Simulation summary

hexagonal antiperovskite Ba₃BiN; r2SCAN+rVV10; lattice thermal conductivity along a at 300 K by the Boltzmann equation in r2SCAN: 0.89 W/(m K); lattice thermal conductivity along b at 300 K by the Boltzmann equation in r2SCAN: 0.89 W/(m K); lattice thermal conductivity along c at 300 K by the Boltzmann equation in r2SCAN: 2.79 W/(m K); free path beyond which half of the heat is carried at 300 K by the Boltzmann equation in r2SCAN: 8.6 nm; mean lattice thermal conductivity with one isotope of each element at 300 K by the Boltzmann equation in r2SCAN: 1.53 W/(m K); share of the heat-carrying phonons' scattering that is by four-phonon collisions at 300 K by the Boltzmann equation in r2SCAN: 13.9 %
rhombohedral Bi₃InSe₆ (space group R3m, #160); a photodiode's simulation (drift-diffusion, with HSE06's gap and carriers and r2SCAN+rVV10's spectrum); photodiode bandwidth: 7.07 GHz; bandwidth-efficiency product: 7.04 GHz; saturation current density: 1063.0 A/cm²; quantum efficiency at 980 nm: 100 %